Calculated properties

| formula | theory | imaginary frequency of the transition state (magnitude) [cm⁻¹] | TS C···H distance (bond cleavage) [Å] | TS Hf···O distance (bond cleavage) [Å] | O-H separation at the saddle point for the nascent bond [Å] |
|---|---|---|---|---|---|
| gas-phase reaction Hf(CH3O)(MeCp)2(CH3) → Hf(cyclo[C(CH2)CHCHCHCH])(MeCp)(CH3) + CH3OH | PBE0-D3(BJ) | 913 | 1.559 | 2.224 | 1.124 |